Computed values

| compound | symmetry | case | functional | remark | result |
|---|---|---|---|---|---|
| interstitial metal atom, Pt, in a-SiN:H with hydrogen concentration of 20 at.% | - | in the +1 charge state, mean over the most stable site of each cell | r2SCAN | the glass is a bond-switching model | Bader charge of Pt -0.59 e; net spin moment 1 μB |
| overall reaction 5 MoO2Cl2(g) + 11 Si2Cl6(g) + 10 H2(g) ⟶ Mo5Si3(s) + 19 SiCl4(g) + 10 H2O(g) | - | - | rev-vdW-DF2 | this method missed its lab check, putting depositions too far uphill | electronic reaction energy -8.88 eV; reaction free energy with each gas at 1 bar (200 °C) -8.74 eV; reaction free energy with each gas at 1 bar (300 °C) -8.99 eV; reaction free energy with each gas at 1 bar (400 °C) -9.20 eV |
| α-Ga2O3 | - | point defect S_O | DD-RSH-CAM | - | distance from the S atom to its nearest neighbour, O (charge +4) 1.58 Å; displacement of the S atom from the lattice site (charge +4) 1.49 Å |
| monoclinic HfO2 | P21/c | Os on Hf's site, charge -1, spin 1/2, about C1 symmetry, nucleus: Os with 6 O at 2.01 to 2.21 Å, part of the defect and with the most spin | HSE06 | transition-metal guests' couplings missed their lab check; much of the isotropic part may be the PAW potential's error; the PAW potential made test molecules' isotropic parts too large; the orbital term is left out, and may be large; the isotropic part lacks core polarization; in a test radical the isotropic part was over 25% off the all-electron value | isotropic ¹⁸⁹Os hyperfine coupling a -253 MHz |
| silicon (amorphous, hydrogenated, 10 at.% H, cell formula H12Si108) | - | reaction Si-H + HCl → Si-Cl + H2 of one molecule with one Si-H bond, representative 1.49 Å Si–H bond, attacked Si with 2 H + 2 Si neighbours, leaving H with 1 Si | r2SCAN on r2SCAN+rVV10 geometries | barely checked against measurements; a learned potential made the glass; probably about 0.2 eV too low, to judge by coupled cluster on molecules | activation barrier (from the molecule's lowest state beside the bond) 0.08 eV |
| a-SiO2, surface OH number density = 4.1 per nm² | - | etch step (*O)3Si(OH) + HF(g) + NH3(g) → (*O)3SiF + H2O(g) + NH3(g) (HF replacing OH, with NH3 as the proton's relay), initial d(Si–O) = 1.59, 1.61, 1.64, 1.65 Å at one Si site, 1.45 nm² supercell | r2SCAN+rVV10 | a proton is already shared or passed in the adsorbed state; one patch of a glass that a learned potential made; one site of one small amorphous model; the surface is metastable, as it has a lower form | zero-point correction to the co-adsorption energy of both molecules before reaction 0.17 eV |
| Ru | P63/mmc | I atom adsorption on the (0001) surface, (01-19) vicinal slab, no reconstruction, alternating A/B steps, avg. terrace width 10.5 Å, coverage: 1 I per 8.1 Å of step, site: fcc at B step (close-packed, triangular microfacet), I-Ru bonds: 2 edge + 1 terrace | PBEsol | not checked against measurements | energy relative to its best terrace site -0.18 eV |
| Se-substituted two-Si-backed N dangling bond in the interface region of Si3N4 on polar Al0.25Ga0.75N surfaces | - | interface 1, a-Si3N4 on the metal face of Al0.25Ga0.75N(0001), 3.3 Å into the Si3N4 | HISS | one site in one model; shallow levels aren't counted; includes a wider rearrangement of the stack; the carrier is trapped on other atoms nearby | stable charge with the Fermi level at the VBM of Al0.25Ga0.75N 2 e; stable charge with the Fermi level at the CBM of Al0.25Ga0.75N -2 e |
| a bilayer of WSiGeN4 (N-Si-N-W-N-Ge-N from the bottom) on WSi2N4 in AbBcBbA AcCbCcA stacking | - | sites lettered from the bottom, anions in capitals, strained to a common lattice | HSE06-D3(BJ) on r2SCAN+rVV10 geometries | not checked against measurements | electrostatic potential step (vacuum above minus below) -559.3 mV |
| CuBr(110) surface | - | reaction Cu(hfac)* → Cu vacancy + Cu(hfac)(g) at a top Cu atom (originally bonded to 3 Br), surface unit cell of 1.78 nm² | ωB97M-V//r2SCAN+rVV10 | not checked against measurements; a state may be metastable; the whole slab distorted, so it may not be the real surface | desorption energy of the etch product 2.06 eV |
| AuAl2 | Fm-3m | Na impurity, rich limits from the elemental reference phases or the onset of spontaneous vacancy formation, neglecting secondary compound phases | PBEsol on r2SCAN geometries | the same calculation in r2SCAN missed its lab check | equilibrium activation energy of diffusion by Al vacancies, from its most stable site (Au-rich) 1.95 eV; equilibrium activation energy of diffusion by Al vacancies, from its most stable site (Al-rich) 2.63 eV |
| non-polar Pbcn phase of Hf0.75Zr0.25O2 with 3.12% of the cations replaced by Ge | - | σ = 0, single SQS configuration, Hf23Zr8GeO64 | r2SCAN+rVV10 | - | volume per cation site 36.22 Å³ |
| Si(110) covered with hydrogen except at the reacting site | - | band of the antisymmetric B-Cl stretch of Cl bonded to B (one mode per cell) at the reacting site after the step BCl3(g) → BCl2* + Cl* (at two bonded surface atoms (bare Si and bare Si)), 1.3 nm² supercell | r2SCAN+rVV10 | the product may have lower forms | harmonic wavenumber 878 cm-1; harmonic wavenumber with D in place of H 878 cm-1 |
| 5-fold site on the GaF3(01-12) surface | - | reaction GaH* + 2 F* → Ga vacancy + GaHF2(g) at a top Ga atom (originally bonded to 5 F), surface unit cell of 2.01 nm² | r2SCAN+rVV10 | not checked against measurements; a state may be metastable | desorption energy of the etch product 3.69 eV |
| hydroxylated monoclinic ZrO2(001) with 7.5×10¹⁴ bridging OH/cm², after adsorbing 3.7×10¹⁴ HF/cm² | - | removal of one surface atom as ZrF4(g), surface unit cell of 1.07 nm² | HSE06//r2SCAN+rVV10 | not checked against measurements; an upper bound | removal energy (at the easiest site found, with any ligands taken from the surface) 4.72 eV |
| wurtzite GaN | P63mc | point defect Os_Ga, energetically preferred configuration in each charge state | DD-r2SCAN | not checked against measurements | lowest principal value of the elastic dipole (positive if it expands the crystal) (charge +2, Fermi level at the valence band top) 0.8 eV; middle principal value of the elastic dipole (positive if it expands the crystal) (charge +2, Fermi level at the valence band top) 9.0 eV; highest principal value of the elastic dipole (positive if it expands the crystal) (charge +2, Fermi level at the valence band top) 9.9 eV |
| interstitial O near the interfaces of the Hf0.5Zr0.5O2/SiO2/Si(001) structure | - | 1.9 Å into the amorphous Hf0.5Zr0.5O2 from interface 2, the first interface of SiO2 with Hf0.5Zr0.5O2, bonded to 2 Hf + 1 O at charge 0, bonded to 2 Hf + 1 Zr at charge -2 | HISS | one site in one model; one charge is only metastable; the same calculation in HSE06 missed its lab check | transition level above valence band of Si (0/-2) -1.19 eV |
| the gas-phase protolysis Ru(acac)2(CO)2 + CH3CH(CH3)OH → Ru(CH3CH(CH3)O)(acac)(CO)2 + Hacac | - | Hacac: acetylacetone (enol), acac: acetylacetonate | ωB97X-D3(BJ) | - | Ru-O distance (new bond in the first product) 1.92 Å; Ru-O Mayer bond order (new bond in the first product) 0.88; Hirshfeld charge on the Ru in the first product 0.50 e; H-O distance (new bond in the second product) 1.01 Å; H-O Mayer bond order (new bond in the second product) 0.86 |
| GaEt3 adsorbed on Ge(100)-(2×1), with one Cl on each dimer atom | - | coverage 0.78 per nm², reacted: split into GaC4H10Cl (with Cl from the surface, on Cl) and C2H5 (on Ge), 1 Ga-C bond opened | HSE06-D3//r2SCAN+rVV10 | not checked against measurements; other products may be lower | reactive adsorption energy from the gas (negative if exothermic) -1.76 eV |
| ZrN | Fm-3m | uniaxial strain ⊥ (110), zero transverse strain | RPBE | past the first instability in r2SCAN | true tensile stress (at 36% tensile strain) 41.9 GPa |
| amorphous CaMgSi2O6 network | - | reaction Mg-O + NH3 → Mg-NH2 + H-O of one molecule with one Mg-O bond, at one 2.19 Å bond picked as typical, with the attacked Mg bonded to 6 O, and the leaving O to 1 Si, 2 Mg and 1 Ca at angles of 93°, 113° and 138° to the bond, before the molecule comes | r2SCAN+rVV10 | a learned potential made the glass | Bader charge of the attacked Mg 1.70 e; Bader charge of the leaving O -1.63 e |
| sapphire (Al2O3) | - | Ge_Al–V_O complex, net spin moment: 1 μB for charge -2, 0 μB for charge -3 | HISS | the same atoms are lower as another defect; a lower electronic state was found; such values missed their lab check | emission width at 0 K (hole capture at charge -3) 0.64 eV |
| the aqueous cleavage of the Si-H bond of SiH(NH2)2-H (a cluster model of hydrogen-rich nitride or polysilazane) by water | - | 3 further explicit waters, in pure water, associative path | ωB97M-V/C-PCM//B3LYP-D4 | this method missed its lab check | Gibbs energy of the reactant complex relative to the separated reactants (25 °C) 19.6 kJ/mol; Gibbs energy of the first transition state relative to the separated reactants (Si-O forms and H transfer, 25 °C) 76.4 kJ/mol; Gibbs energy of the first intermediate relative to the separated reactants (adduct, 25 °C) 59.0 kJ/mol; Gibbs energy of the second intermediate relative to the separated reactants (adduct, 25 °C) -8.4 kJ/mol; Gibbs energy of the third transition state relative to the separated reactants (2 H transfers, 25 °C) 25.7 kJ/mol; Gibbs energy of the third intermediate relative to the separated reactants (adduct, 25 °C) -16.8 kJ/mol |
| reaction Rh(C2H4)2(Cp)* → Rh(C2H4)2* + (Cp)* on Rh(111) precovered with 7.6 CO per nm² | - | 1.57 nm² surface supercell | r2SCAN+rVV10//rev-vdW-DF2 | the same calculation in rev-vdW-DF2 missed its lab check on clean surfaces' barriers; any barrier to entering the layer is left out; DFT didn't follow the whole path; the slab's lower magnetic state isn't used | energy of the transition state relative to the gas-phase reactant -1.96 eV |